Crystal, Case, Theory, Remark, Result
reaction Rh(EtCp)(chd)* + H* → Rh(chd)* + EtCpH* on Rh(211) precovered with 11.2 H per nm², "1.78 nm² cell, EtCpH: 1-ethylcyclopentadiene, chd: 1,3-cyclohexadiene", harmonic transition-state theory on optB88-vdW//rev-vdW-DF2, "the same calculation in rev-vdW-DF2 missed its lab check on clean surfaces' barriers; an earlier saddle may be higher; may be too fast, as any rise to the separated fragments isn't counted", log10 of the forward reaction rate per site in s⁻¹ at unit coverages and 200 °C 7.2; log10 of the forward reaction rate per site in s⁻¹ at unit coverages and 300 °C 8.4; log10 of the forward reaction rate per site in s⁻¹ at unit coverages and 400 °C 9.3
reaction Ru(cyclo[C(CH(CH2)(CH3))CHCHC(CH3)CHCH])(chd)* → Ru(chd)* + cyclo[C(CH(CH2)(CH3))CHCHC(CH3)CHCH]* on Ru(10-15), "chd: 1,3-cyclohexadiene", harmonic transition-state theory on rev-vdW-DF2, "this method missed its lab check on barriers; an adsorbate's ring lies on the surface, and has nearly left its metal; the barrier may be too low, as DFT didn't follow the whole path", log10 of the forward rate constant in s⁻¹ at 200 °C 11.8; log10 of the forward rate constant in s⁻¹ at 300 °C 12.0; log10 of the forward rate constant in s⁻¹ at 400 °C 12.2